Calculations on Sb on Si's site next to a vacancy of Si in diamond cubic Si in Fd-3m (charge 0, spin 1/2, about Cs symmetry, nucleus: Si with 4 Si at 2.34 to 2.38 Å, 5.92 Å from the atom with the most spin, mean of 2 alike) with DD-PBE0 on HSE06 geometries (remark: the ground state is unsure) yield a N↑ − N↓ in the atom's Voronoi cell of 0.019 electrons.
With DD-PBE0 on HSE06 geometries, we obtain for P on the C site complexed with a C vacancy in 4H-SiC (4H polytype, charge +2, spin 1/2, on the quasi-cubic site of C and the quasi-cubic site of C, about C1 symmetry, nucleus: Si with 3 C at 1.84 to 1.88 Å, 3.23 Å from the atom with the most spin) a N↑ − N↓ in the atom's Voronoi cell of 0.177 electrons.